Simulation summary

r2SCAN+rVV10 with HSE06 band edges predicts that a Dy atom occupying an Y lattice site (DyY) in Y$_{2}$TeSe$_{2}$ (Immm, No. 71) (Δμ at the growth limit of lowest defect ΔH$_{f}$) has a formation energy with Fermi level at valence band top (charge +1) of 0.04 eV and a formation energy with Fermi level at valence band top (charge 0) of 0.07 eV.

r2SCAN+U gives the (001) surface of CoSn2O5 (Cmcm) (ending in CoO over O and, on the other side, ending in O over SnO) a mean surface energy of 1.17 J/m², an empty surface states below conduction bottom of 0.40 eV and a mean tensile surface stress averaged over directions of 0.6 N/m.

r2SCAN+rVV10 with HSE06 band edges predicts that a N atom occupying a Se lattice site (NSe) in rock salt calcium selenide (Fm-3m, No. 225) (Δμ at the growth limit of lowest defect ΔH$_{f}$) has a formation energy with Fermi level in mid gap of 1.50 eV.

r2SCAN+rVV10 with HSE06 band edges predicts that a Cd-on-Rb antisite defect (CdRb) in rubidium tetrachlorocadmate (I4/mmm, No. 139) has an emission width at 300 K (hole capture at charge -1) of 0.60 eV.

DFT-HSE06 gives an Au substitutional adjacent to an O interstitial (Au$_{\mathrm{Si}}$–O$_{\mathrm{i}}$) in silicon a transition level above valence band (+1/0) of 0.28 eV, a transition level below conduction band (+1/0) of 0.86 eV, a transition level above valence band (0/-1) of 0.71 eV and a transition level below conduction band (0/-1) of 0.44 eV.

DFT-HSE06 predicts that a random solid solution of Sc$_{2}$Te$_{2.688}$S$_{0.312}$ (Fddd, No. 70) has a gaps to the conduction edge at other points (zone-boundary point k = (0, 1, 0)) of 0.66 eV.

DFT-r2SCAN predicts that the (110) surface plane of GaFe$_{4}$ (I4/m, No. 87) (Ga termination above Fe) has a work function of 4.56 eV.

In the lab, Ge (Fd-3m) shows a defect level below the conduction band of 280 meV (for S, double donor, neutral state D0 (0/+), substitutional), a defect level below the conduction band of 590 meV (for S, substitutional double donor, singly ionised state D+ (+/++)) and a defect level below the conduction band of 0.3 eV (for S, donor (+/0), substitutional). r2SCAN with HSE06 band edges predicts that a S substitutional (SGe) in germanium (remark: further charges may be stable) has a transition level above valence band (+2/+1) of 0.06 eV, a transition level below conduction band (+2/+1) of 0.70 eV, a transition level above valence band (+1/0) of 0.43 eV, a transition level below conduction band (+1/0) of 0.33 eV, a transition level above valence band (0/-2) of 0.76 eV and a transition level below conduction band (0/-2) of 0.00 eV.

r2SCAN with HSE06 band edges predicts that interstitial H in BaRh2Ge4S6 (Pbca) (in the growth that favours it most) (remark: further charges may be stable) has a formation energy with Fermi level at valence band top (charge +1) of 0.31 eV and a formation energy with Fermi level at valence band top (charge -1) of 3.10 eV.

r2SCAN with HSE06 band edges gives Co on Ti's site in Sr5Ti2N6 (C2/c) (in the growth that favours it most) (remark: further charges may be stable) a formation energy with Fermi level at valence band top (charge -3) of 8.04 eV.

r2SCAN+rVV10 with HSE06 band edges gives Mg on Sc's site in Na3NdSc2Te6 (C2/m) (in the growth that favours it most) a formation energy with Fermi level at valence band top (charge +1) of 1.27 eV, a formation energy with Fermi level at valence band top (charge 0) of 0.64 eV and a formation energy with Fermi level at valence band top (charge -1) of 0.67 eV.

r2SCAN with HSE06 band edges gives La on Ba's site in Ba2MgB6O12 (R-3) a transition level above valence band (+1/-1) of 5.45 eV, a transition level below conduction band (+1/-1) of 1.75 eV, a transition level above valence band (-1/-3) of 6.20 eV and a transition level below conduction band (-1/-3) of 1.00 eV.

r2SCAN with HSE06 band edges gives a Mg atom occupying a Li lattice site (MgLi) in lithium hexafluoroaluminate (Pna2$_{1}$, No. 33) (Wyck. 4a, frac. coords. 0.1 0.05 0, most defect-favoring growth limit) a formation energy with Fermi level at valence band top (charge +1) of -6.44 eV and a formation energy with Fermi level at valence band top (charge -1) of 11.67 eV.

r2SCAN+rVV10 gives the (001) surface plane of α-mercuric iodide (P4$_{2}$/nmc, No. 137) (I termination above Hg) an outer atoms move out from slab middle (I) of 0.03 Å.

DFT-r2SCAN predicts that the (20-1) surface plane of Zr$_{2}$Hf$_{2}$C$_{3}$ (C2/m, No. 12) (Zr termination above C) has an outer atoms move out from slab middle (Zr) of -0.15 Å.

As measured, PtMnSb (F-43m) has a saturation moment per atom of 1.38 μB (C1b, 0 K, slowly cooled from 850 C, ordered). DFT-r2SCAN gives C1b PtMnSb a magnetic moment of 1.39 μB/atom.

DFT-HSE06 gives the (001) surface of SbS2 (C2/m) (ending in Sb over S, from the bulk band edges) an electron affinity of 3.72 eV.

DFT-r2SCAN predicts that the (001) surface plane of Ruddlesden–Popper Ti$_{3}$La$_{2}$Li$_{2}$O$_{10}$ (half a layer of Li termination above O, from the bulk band edges) has an ionization potential of 5.69 eV.

DFT-HSE06 predicts that a Ga-on-Sb antisite defect adjacent to a Te atom occupying a Sb lattice site (GaSb–TeSb) in gallium antimonide has a net spin moment (charge -1) of 0 μB.

r2SCAN+rVV10 gives the (010) surface plane of AuSbTe (C2/c, No. 15) (AuSb termination above Te, from the bulk band edges) an electron affinity of 4.57 eV.

DFT-r2SCAN predicts that the (010) surface plane of AlBiSr$_{3}$O$_{6}$ (P2$_{1}$/c, No. 14) (O termination above SrBi) has a tensile surface stress averaged over directions of 0.8 N/m.

DFT-r2SCAN predicts that the (010) surface of Ni3Sb (Pmmn) (ending in half a plane of Ni over NiSb) has an outer atoms move out from slab middle (Ni) of -0.32 Å.

DFT-HSE06 gives a Na atom occupying a Cd lattice site adjacent to a Na atom occupying a Cd lattice site (NaCd–NaCd) in cadmium telluride a net spin moment (charge -2) of 0 μB.

DFT-r2SCAN gives the (100) surface plane of okayamalite (Ca$_{2}$SiB$_{2}$O$_{7}$) (O termination above Ca) a surface energy of 0.96 J/m2.

DFT-HSE06 gives the (100) surface plane of cubic perovskite potassium manganese fluoride (KF termination above MnF$_{2}$, from the bulk band edges) an ionization potential of 5.27 eV.

DFT-r2SCAN gives the (001) surface plane of FeScC$_{2}$ (P4/nmm, No. 129) (ScC termination above C) a tensile surface stress averaged over directions of 4.0 N/m.

DFT-r2SCAN predicts that the (101) surface plane of anti-K2NiF4-type Ca$_{4}$As$_{2}$O (half a layer of CaO termination above Ca, from the bulk band edges) has an ionization potential of 2.80 eV.

DFT-HSE06 predicts that the (100) surface plane of Sn$_{2}$Zn$_{2}$SbAs$_{3}$ (C2, No. 5) (half a layer of SbAs termination above ZnSn, from the bulk band edges) has an electron affinity of 4.47 eV.

DFT-r2SCAN gives Cu$_{3}$V$_{2}$O$_{11}$ (C2/m, No. 12) an energy above hull of 54 meV/atom, a cohesive energy of 4.61 eV/atom and a density of 3.56 g/cm³.

r2SCAN with HSE06 band edges gives tin-site neodymium in TiSnO$_4$ (I4$_1$md, no. 109) a unpaired electrons outside 4f shells (charge +1) of 0.00, a unpaired electrons outside 4f shells (charge 0) of 1 and a unpaired electrons outside 4f shells (charge -1) of 0.00.

r2SCAN+rVV10 with HSE06 band edges gives a F atom occupying a Te lattice site (FTe) in Nb$_{2}$SiTe$_{4}$ (P2$_{1}$/c, No. 14) (4e (0.38, 0.52, 0.62), under optimal growth conditions for forming this defect) a formation energy with Fermi level in mid gap of 2.40 eV.

r2SCAN with HSE06 band edges predicts that a Se-on-Ga antisite defect (SeGa) in defect chalcopyrite zinc gallium selenide (I-4, No. 82) (2b lattice site, (x, y, z) = (0, 0, 0.5), growth limit where this defect forms most easily) (remark: further charges may be stable) has a formation energy with Fermi level at valence band top (charge +1) of 0.84 eV, a formation energy with Fermi level at valence band top (charge 0) of 1.74 eV, a formation energy with Fermi level at valence band top (charge -1) of 3.12 eV, a formation energy with Fermi level at valence band top (charge -2) of 5.64 eV and a formation energy with Fermi level at valence band top (charge -3) of 8.00 eV.